r²SCAN-L run on Ti6GeSi2 in #157, titanium-site hafnium (11-fold site), 1-in-18 replacement finished: density of states within about 0.4 eV of the Fermi level = 0.686 states/eV per atom
HSE run on ZrPdAg in #194, (11-20) slab, thickness t = 9.4 Å finished: work function = 3.99 eV
r²SCAN run on InAu2Bi in #6, neutral gold self-interstitial, 24-atom supercell, referenced to the pure elements finished: formation energy = 0.68 eV
r²SCAN+SOC run on TiPd7Cu4 in P-3m1 (remark: doubtful: it includes the strain energy of another functional's geometry) finished: formation energy = -0.23 eV per atom
EAM (force field) run on Pt3Cu4Al in #160 finished: shear modulus (Hill average) = 41.51 GPa, Young's modulus (Hill average) = 114.4 GPa, elastic constant C11 = 223.9 GPa, elastic constant C12 = 128.0 GPa, elastic constant C13 = 117.5 GPa, elastic constant C33 = 231.9 GPa
PET-MAD-S 1.6 (machine-learned potential) run on La2Pd4Zn3In in #115, neutral vacancy on the lanthanum sublattice, 30-atom supercell, referenced to the pure elements finished: formation energy = 3.50 eV
GGA-PBEsol run on CoVS3 in #11 finished: density of states within about 0.2 eV of the Fermi level = 0.495 states/eV per atom, shear modulus (Hill average) = 62.16 GPa, Young's modulus (Hill average) = 154.6 GPa, Poisson's ratio (Hill average) = 0.244, longitudinal speed of sound in a polycrystal = 6.196 km/s, transverse speed of sound in a polycrystal = 3.606 km/s
r²SCAN run on Ag3Cu4 in #139, (100) slab, thickness t = 5.7 Å finished: density of states within about 0.2 eV of the Fermi level = 0.308 states/eV per atom
HISS+SOC run on Zn3SSe2 in #119, (100) slab, thickness t = 7.8 Å finished: computed smallest direct gap = 3.430 eV
GGA-PBEsol run on Nb2WRuO8 in #65, (010) slab, thickness t = 10.3 Å finished: work function = 4.44 eV
PET-OMat-S (machine-learned potential) run on CaHgI2 in #166 finished: volume = 48.6 Å³ per atom
mBEEF run on Y3ZrRh4 in #123, yttrium-site strontium (14-fold site), 1-in-12 replacement finished: density of states within about 0.4 eV of the Fermi level = 0.524 states/eV per atom
HSE run on YTiIr2Al in I-4m2, (100) surface, 6.0 Å film finished: computed band gap = 0.00 eV
r²SCAN+D3(BJ) run on Ca2HgBr6 in #12, two-dimensional (2D) nanosheet, 1-layer slab finished: formation energy = -1.84 eV per atom
r²SCAN run on In3Ga2As5 in #5, (100) slab, thickness t = 14.0 Å finished: computed band gap = 1.12 eV
HSE run on NpS2 in #129, (001) slab, thickness t = 14.9 Å finished: work function = 5.16 eV
HSE run on In3Al2PSb4 in R3m finished: computed band gap = 0.24 eV
optB88-vdW run on Ruddlesden–Popper Sr3Ti2O7 in #139, titanium-site silver, 1-in-8 replacement (remark: doubtful: it includes the strain energy of another functional's geometry) finished: substitution energy = 11.65 eV
GGA-PBEsol run on Ba2Ag4Zn3Ga in #115 finished: density of states within about 0.4 eV of the Fermi level = 0.529 states/eV per atom
BEEF-vdW run on SrCu3O4 in Pm-3n, Sb substituting for Cu, 1 in 12 finished: density of states within about 0.4 eV of the Fermi level = 0.431 states/eV per atom
HSE run on Co3Al3Si in #166, neutral vacancy on the silicon sublattice, 28-atom supercell, referenced to the pure elements (remark: doubtful: it includes the strain energy of another functional's geometry) finished: formation energy = 3.31 eV
r²SCAN run on Rh4NiIn5 in #123, (110) slab, thickness t = 8.8 Å finished: surface energy = 1.21 J/m²
HSE run on In2AlAs3 in #5, (100) slab, thickness t = 12.6 Å finished: mean distance to the nearest neighbour = 2.513 Å, distance between the film's outermost nuclei = 11.13 Å, shortest distance between two atoms = 2.429 Å
TM run on Ir2ZnGa in #123, (110) slab, thickness t = 10.6 Å (remark: doubtful) finished: density of states within about 0.2 eV of the Fermi level = 0.491 states/eV per atom